Computed values

crystal, space group, functional, result
C12H18Br4, "Cc, monoclinic", r2SCAN+rVV10, hole effective mass along the c axis 4.3 m₀
FrLiCdSe2, "I-4m2, tetragonal", r2SCAN+rVV10, effective mass of holes in the a–b plane 1.6 m₀; hole effective mass along the c axis 1.1 m₀